- B2O8PTa [R3]: r²SCAN energy of formation -2.56 eV per atom
- Sr3Y3Cu4Si2 [P3m1]: r²SCAN density 4.25 g/cm³, cohesive energy 3.93 eV/atom
- CuIK4O2 [Cmmm]: r²SCAN energy of formation -1.24 eV per atom
- Li2Ti2ON2 [R-3m]: r²SCAN volume 9.0 Å³ per atom
- DyLaO3 [P3m1]: PET-OMat, Reuss's bound at 300 K, on a structure that the potential relaxed and DFT didn't Reuss bulk modulus at 300 K by a learned potential 108.4 GPa
- CaO3Ti [R-3]: GGA-PBEsol density 3.78 g/cm³ [experiment: CaO3Ti (perovskite, Pnma): density = 4 g/cm³ (approximate)]
- Ag2Th [P6/mmm]: GGA-PBEsol net moment 0.00 μB per atom
- BaGaGeH [P3m1], start: r²SCAN: GW (G0W0@r²SCAN) computed band gap 0.94 eV
- GaSn7 [P-43m]: GGA-PBEsol mean linear thermal expansion at 300 K in the full quasi-harmonic approximation by PBEsol 6.0 10⁻⁶/K, share of the other modes' expansion at 300 K that stiffening modes cancel, by PBEsol 41 %
- PbIBr [Pnma]: r²SCAN+rVV10 density-of-states mass of the electrons 1.71 mₑ, electron mass in the lightest direction 0.52 mₑ, electron mass in the heaviest direction 1.01 mₑ, electrons' distance to the next band at their edge 0.02 eV, density-of-states mass of the holes 5.23 mₑ, hole mass in the lightest direction 1.21 mₑ
- witherite (BaCO3) [Pnma]: r²SCAN, of the electrons alone, at long wavelengths refractive index 1.641, birefringence 0.152 [experiment: refractive index = 1.6 (witherite, powder, pigment, direction-averaged), size of the birefringence = 0.148 (witherite, at 589 nm, gamma minus alpha)]
- CdK2Sn4 [Imm2]: r²SCAN+rVV10 static permittivity 14.1
- Cs2F6Se [Fm-3m]: r²SCAN+rVV10 highest vibration at Γ, without the longitudinal shift 522 cm⁻¹, strongest Raman line between 120 and 400 cm⁻¹ 223 cm⁻¹, scattering efficiency of the strongest Raman line between 120 and 400 cm⁻¹ 75.2 10⁻⁹ per cm and steradian, scattering efficiency of all the Raman lines between 120 and 400 cm⁻¹, longitudinal ones aside 113.3 10⁻⁹ per cm and steradian, share of the strongest Raman line between 120 and 400 cm⁻¹ in the spectrum's area 35 %
- Ru3Sn7 [Im-3m]: r²SCAN density 9.08 g/cm³, energy above competing phases -53 meV/atom, cohesive energy 4.34 eV/atom, states at Fermi level 0.42 per eV per atom
- O4Sn3 [P21/c]: r²SCAN+rVV10 energy of formation -1.65 eV per atom
- GaSnSr2 [Amm2]: isotropic Eliashberg theory in PBEsol superconducting temperature by isotropic Eliashberg theory 0.0 K